Simulation summary

With harmonic transition-state theory on RPBE//rev-vdW-DF2, we obtain for I atom transfer from adsorbed AlFI to the Al-terminated Al3Ti(110) surface, leaving AlF* a log10 of the forward rate constant in s⁻¹ (200 °C) of 10.8, a log10 of the forward rate constant in s⁻¹ (300 °C) of 11.2, a log10 of the forward rate constant in s⁻¹ (400 °C) of 11.5 and a log10 of the backward rate constant in s⁻¹ (300 °C, per site at unit coverages) of 12.3. Calculations on a Zn atom (bonded to 4 O at 1.95 to 2.08 Å) in amorphous InGaZnO4 (cooled at 270 K/ps) (defect-free, quenched sample 2) with LAK on r2SCAN geometries (remark: such values missed their lab check; a learned potential made the glass) yield a quadrupole coupling C_Q of ⁶⁷Zn of 24.3 MHz. With rev-vdW-DF2//r2SCAN+rVV10, we obtain for the reaction MoO2Cl2 → MoOCl2* + O* at a full inhibitor layer of ethanol (bound by EtOH → C2H5O* + H*; 5.1 per nm²) on bare TiSi2 (C54) (001) (cell footprint 1.57 nm²) (remark: not checked against measurements; the inhibitors move aside, over an unknown barrier; the slab has a lower form) a reaction energy (from the separated reactants to the adsorbed products) of -1.58 eV. With DFT-LDA, we obtain for layered hexagonal Al0.75Sc0.25N doped with 8.33 cat% La, held flat (epitaxially strained to the (0001) plane of the wurtzite phase at -2% biaxial strain, single Al32Sc12La4N48 SQS) (remark: not checked against measurements) a lattice constant a of 3.206 Å and a lattice constant c of 4.645 Å. With LAK on r2SCAN geometries, we obtain for an O atom (bonded to 2 In and 1 Ga; 2.69 Å from the defect) at an O vacancy holding two H (charge 0; as two H on metals; the missing O was bonded to 4 In; nearest metals In at 2.2 Å, In at 2.2 Å, In at 2.2 Å, In at 2.3 Å and In at 3.7 Å) in amorphous In-Ga-Zn oxide (In:Ga:Zn = 4:1:1) (remark: such values missed their lab check; a learned potential made the glass; includes a lasting rearrangement of the glass) a quadrupole coupling C_Q of ¹⁷O of 4.43 MHz. Calculations on the fcc Rh(001)/Rh(001) interface with 15.6 × 10¹⁴ O atoms/cm² between the two sides (stack given from the bottom upwards, close-packed rows aligned) with DFT (PBEsol) (remark: the same calculation in r2SCAN missed its lab check; an idealized interface) yield a work of separation (at the weakest cut) of 1.53 J/m². With r2SCAN-D4/SMD//B3LYP-D4, we obtain for the aqueous cleavage of the Si-C bond of Si(OH)3-CH2SiH3 (a cluster model of SiC or SiCO) by HF with H3O⁺ (3 further explicit waters, etchant at 1 mol/L, its parts already together, dissociative path) (remark: this method missed its lab check; no saddle was found, so a constrained structure stands in for it; in ωB97M-V/SMD it lies below a neighboring minimum, so is no barrier from that side) a Gibbs energy of the third transition state relative to the separated reactants (Si-F forms and 2 H transfers, 25 °C) of 105.6 kJ/mol. Calculations on a pair of neutral Ca and Sr atoms in vacuum (for the lowest-energy unrestricted determinant found) with scalar-relativistic r2SCAN yield a net number of unpaired spins (0.25 Å apart) of 2, a net number of unpaired spins (0.3 Å apart) of 2, a net number of unpaired spins (0.35 Å apart) of 2, a net number of unpaired spins (0.4 Å apart) of 0.00, a net number of unpaired spins (0.45 Å apart) of 0.00 and a net number of unpaired spins (0.5 Å apart) of 0.00. With ωB97M-V//ωB97X-D3(BJ), we obtain for the gas-phase dissociation HfCl(OMe)⁻ → HfCl + OCH3⁻ (remark: not checked against measurements) a dissociation energy at 0 K of 4.52 eV. Calculations on N(CH3)2 adsorbed on Si-terminated tetragonal MoSi2(112) precovered with 2.4 N(CH3)2 per nm² (1.24 nm² cell) with optB88-vdW//rev-vdW-DF2 (remark: the same calculation in rev-vdW-DF2 missed its lab check on clean surfaces) yield a formation energy (against CH4(g), NH3(g) and H2(g)) of 0.68 eV and a change in adsorption energy from the clean surface (positive if weaker) of 0.14 eV. Calculations on an O vacancy near the interface of nitrided SiO2 on the polar faces of 4H-SiC (0.6 Å into the amorphous SiO2 from interface 2, the C face, (000-1), of 4H-SiC against nitrided SiO2, at a site bonded to 1 C + 1 Si) with TASK (remark: one site in one model; one charge is only metastable; the same calculation in HSE06 missed its lab check) yield a transition level above valence band of 4H-SiC (0/-1) of 5.07 eV, a transition level above valence band of 4H-SiC (0/-2) of 4.34 eV and a transition level above valence band of 4H-SiC (-1/-2) of 3.62 eV. With PBE0-D3(BJ)//ωB97X-D3(BJ), we obtain for the gas-phase dissociation Si(nPr)(OMe)2 → Si(OMe)2 + nPr (remark: not checked against measurements) a bond dissociation energy at 0 K of 1.65 eV. With r2SCAN with half a core hole, we obtain for an O atom (neighbours In at 2.03 Å (which has 4 O), In at 2.12 Å (5 O), In at 2.25 Å (5 O), In at 2.30 Å (6 O); 1.85 Å from the defect) at an O vacancy (charge +2; the missing O was bonded to 2 In and 1 Zn; nearest metals In at 2.3 Å, In at 2.4 Å, Zn at 2.8 Å, In at 2.8 Å and In at 3.1 Å) in amorphous InGaZnO_x (In/Ga/Zn molar ratio 2/1/2) (1 eV smearing, energy calibration from the experimental ZnO peak position) (remark: not checked against measurements; a learned potential made the glass) a peak cross-section of the O K-edge absorption (1st of 3 peaks) of 1.33 Mb, a peak cross-section of the O K-edge absorption (2nd of 3 peaks) of 0.69 Mb and a peak cross-section of the O K-edge absorption (3rd of 3 peaks) of 0.65 Mb. Calculations on the surface reaction SiF(CH3)3_ads → Si(CH3)3_ads + F_ads on single-crystal Mo(110) with r2SCAN+rVV10//rev-vdW-DF2 (remark: the same calculation in rev-vdW-DF2 missed its lab check) yield an activation barrier from the adsorbed reactant of 0.58 eV and an energy of the transition state relative to the gas-phase reactant of -0.11 eV. Calculations on vacancy-mediated migration of tungsten in cobalt disilicide (CoSi2) (Fm-3m) (Co-site species + V_Co pair, chemical-potential range cut off by elemental precipitation or spontaneous vacancies, stability against other compounds not imposed) with RPBE on r2SCAN geometries (remark: the same calculation in r2SCAN missed its lab check; an upper bound; a lower path may be missing; diffusion in real samples may be far faster) yield an activation energy of diffusion with equilibrium vacancies (Co-rich) of 3.48 eV and an activation energy of diffusion with equilibrium vacancies (Si-rich) of 2.24 eV. With r2SCAN+rVV10, we obtain for an MFM capacitor at 0 V (ferroelectric: Pca21 Hf0.5Zr0.5O2 (111), both electrodes: Cu (111)) (6 cation planes in the ordered alloy film, lattice mismatch taken up by straining the fcc copper, sharp-interface monodomain model, polarization relative to the cubic fluorite parent) (remark: not checked against measurements; the electrode is strained by up to 5.7%) an out-of-plane polarization in the film's middle as a share of the bulk's of 95 %. Calculations on wurtzite-structure AlN containing 4.17 at.% zinc and 4.17 at.% silicon relative to total cations (σ = 0, single SQS configuration, Al44Zn2Si2N48) with DFT-LDA (remark: the same calculation in r2SCAN+rVV10 missed its lab check) yield an electromechanical coupling kt² of 7.3 %. Calculations on a free-standing (110) slab of monoclinic (P21/c) ZrO2 with 8 cation layers (biaxially strained by +1.5%, no adsorbates) with r2SCAN+rVV10 (remark: this method missed its lab check) yield a change from the bulk in the spacing between cation layers 1 and 2 (counted from the surface, mean of both faces) of -17.7 %, a change from the bulk in the spacing between cation layers 2 and 3 (counted from the surface, mean of both faces) of 7.7 %, a change from the bulk in the spacing between cation layers 3 and 4 (counted from the surface, mean of both faces) of -5.8 % and a change from the bulk in the spacing between cation layers 4 and 5 (counted from the surface, mean of both faces) of 3.3 %. Calculations on missing O atom near the interface of amorphous HfO2 with amorphous SiO2 (depth in a-HfO2 = 1.2 Å, relative to interface 1) with r2SCAN meta-GGA (remark: one site in one model; shallow levels aren't counted; a nearby site is lower; a lower state of another sort isn't counted; a lower structure may be missing) yield a stable charge with the Fermi level at the VBM of amorphous HfO2 of 2 e and a stable charge with the Fermi level at the CBM of amorphous HfO2 of 0.00 e. Calculations on 3C-SiC (F-43m) with B on 0.926% of the Si sites (4.5×10²⁰ cm⁻³) (periodic array of neutral dopants, at the undoped r2SCAN lattice, no spin-orbit coupling) with LAK on r2SCAN geometries (remark: not checked against measurements) yield a shift of the valence band edge on doping (aligned at the host's cores) of 0.073 eV, a spectral weight kept by the valence band edge of 93 %, a share of the valence band edge on B of 1.0 %, a shift of the conduction band edge on doping (aligned at the host's cores) of 0.039 eV, a spectral weight kept by the conduction band edge of 100 % and a share of the conduction band edge on B of 0.1 %. With PW6B95-D3(BJ)//ωB97X-D3(BJ), we obtain for the gas-phase reaction ZrF4 + HI → ZrF3I + HF (remark: the same calculation in ωB97M-V missed its lab check on transition metals' reaction enthalpies) a reaction enthalpy at 298 K of 36.6 kJ/mol. Calculations on a Sn atom (in C4H12N2Sn; bonded to 2 N, and to O of the surface) of the adsorbed product of the step O-Sn(NMe2)3* + H → O-Sn(NMe2)2* + HNMe2 (earlier: Sn(NMe2)4 binds at O-H and loses NMe2 as HNMe2) on α-cristobalite SiO2(101) with 4.9 Q³ silanols/nm² (coverage = 0.61/nm2) with HSE06 ΔSCF on r2SCAN+rVV10 geometries (remark: its lab check passed, but had no case like this; its calibration, in a metal, may not carry over; the product may have lower forms) yield a core-level Sn 3d5/2 binding energy (from the vacuum level of the adsorbate-free surface, calibrated to one measured line) of 492.03 eV. Calculations on a fluorine interstitial (F_i) in rutile tin dioxide (P42/mnm) with r2SCAN meta-GGA (remark: the guest may have taken a host atom's site) yield a distance from the F atom to its nearest neighbour, Sn (charge +1) of 2.17 Å. With transition-state theory on r2SCAN+rVV10, we obtain for the reaction Si-C + NH3 → Si-NH2 + H-C of one molecule with one Si-C bond in hydrogenated a-SiCN containing 21 atom % H (Si46N32C26H28 supercell) (one 1.96 Å bond chosen for a low-energy saddle point, first shell 1 H + 3 C around the attacked Si and 4 Si around the leaving C, whose remaining bonds make angles of 87°, 99° and 117° with that bond) (remark: not checked against measurements; the glass is a bond-switching model; other bonds change too; this glass's gap and easiest reactions may be those of defects; the highest of 2 saddles; rough, as the saddle's unstable mode wasn't resolved; no tunnelling or back reaction) a log10 of the rate constant in s⁻¹ (once the molecule is beside the bond, 400 °C) of 5.9, a log10 of the rate per bond in s⁻¹ (in equilibrium with the gas at 1 bar, 400 °C) of 1.5, a log10 of the rate constant in s⁻¹ (once the molecule is beside the bond, 900 °C) of 7.8 and a log10 of the rate per bond in s⁻¹ (in equilibrium with the gas at 1 bar, 900 °C) of 2.9. Calculations on the gas-phase dissociative ionization e⁻ + Zn(O2CH) → Zn⁺ + O2CH + 2 e⁻ with ωB97M-V//ωB97X-D3(BJ) (remark: not checked against measurements) yield a thermochemical threshold energy at 0 K of 11.59 eV. With DFT-LDA, we obtain for wurtzite Al0.67Sc0.33N with silicon substituted on 6.25% of cation sites and a compensating cation-vacancy concentration of 2.08% of cation sites (σ = 0, single SQS configuration, Al28Sc16Si3N48) (remark: the same calculation in r2SCAN+rVV10 missed its lab check) an optical permittivity perpendicular to c of 5.39 and an optical permittivity along c of 5.67. Calculations on B on C's site next to N on C's site in 4H-SiC (P63mc) (4H polytype, charge 0, on the C site with 4 Si at 1.89 Å and the C site with 4 Si at 1.88 to 1.90 Å) with r2SCAN meta-GGA yield a Bader charge of Si (one atom 1.1 Å from the defect's centre) of 2.56 e, a Bader charge of Si (one atom 2.1 Å from the defect's centre) of 2.76 e, a Bader charge of Si (mean over 2 atoms 2.5 Å from the defect's centre) of 2.56 e, a Bader charge of Si (mean over 2 atoms 3.0 Å from the defect's centre) of 2.78 e, a Bader charge of Si (one atom 3.3 Å from the defect's centre) of 2.56 e and a Bader charge of C (mean over 2 atoms 3.4 Å from the defect's centre) of -2.73 e. Calculations on Ni(dmap)2 adsorbed on Al/Ni-terminated NiAl(110) precovered with 12.2 Al per nm² (1.64 nm² cell, dmap: 1-dimethylamino-2-propoxide) with rev-vdW-DF2 (remark: this method missed its lab check on clean surfaces) yield an adsorption energy (negative if bound) of -1.81 eV and a change in adsorption energy from the clean surface (positive if weaker) of 0.22 eV. Calculations on hexagonal SiC (4H, P6₃mc) with 1.3×10²¹ P atoms/cm³ occupying 2.78% of the C positions (periodic array of neutral dopants, site beside 4 Si (hexagonal), at the undoped r2SCAN lattice, site symmetry 3m) with r2SCAN meta-GGA (remark: not checked against measurements; another form is close in energy, and other methods may prefer it) yield a lattice strain along c if the cell were freed of 0.583 %, a lattice strain perpendicular to c if the cell were freed of 0.550 %, a linear lattice strain per dopant density of 4.17 Å³ and a theoretical change in the band gap from the dopants' lattice strain alone of -0.001 eV. With RPBE on r2SCAN geometries, we obtain for the I1 stacking fault on (0001) in scandium (Sc) (P63/mmc) (remark: not checked against measurements) a fault energy of 78.1 mJ/m². With PBE0-D3(BJ)/SMD//B3LYP-D4, we obtain for the Ge–H bond-breaking reaction of Ge(GeH3)2(SiH3)–H, a cluster model for SiGe, with HF2⁻(aq) (3 additional explicit water molecules, 1 M etchant, direct pathway without adduct formation) (remark: this method missed its lab check; ωB97M-V's barriers for Ge and SiGe are far above those from measured etch rates) a Gibbs energy barrier at 25 °C (largest rise from the reactants or any minimum reached first) of 136.4 kJ/mol and a log10 of the Eyring rate per bond in s⁻¹ (25 °C, 1 mol/L of etchant) of -11.1. Calculations on the band of the N-H stretch of hydrogen-bonded NH bonded to Al and Hf (one mode per cell) at the reacting site after the step N-H* + HfCl4 → N-HfCl3* + HCl on (10-10) surface of AlN with one NH2 group bonded to each outermost aluminum and one hydrogen atom to each outermost nitrogen (cell covering 0.9 square nanometres) with HSE06-D3(BJ) (remark: the product may have lower forms) yield a harmonic wavenumber of 3261 cm-1.